freestanding (001)-oriented ZrO2 thin film 12 cation layers thick, cut from the ferroelectric orthorhombic Pca2_1 phase, polar along c, added OH⁻/H⁺ ion pairs at 1 per 27 Å² cell, anion on the positive face and cation on the negative; r2SCAN+rVV10 (remark: not checked against measurements; sensitive to the arrangement of H); ΔE_vac (P+ surface minus P− surface) 0.34 eV
wurtzite ZnO (0001) slab model (space group P63mc, 2 cation layers, no substrate), adsorption of OH⁻ at the positive polar face and H⁺ at the opposite face, each at an areal density of 2 per 36 Å², 2×2 cell; LDA on r2SCAN+rVV10 geometries (remark: not checked against measurements; sensitive to the arrangement of H); ΔE_vac (P+ surface minus P− surface) -0.91 eV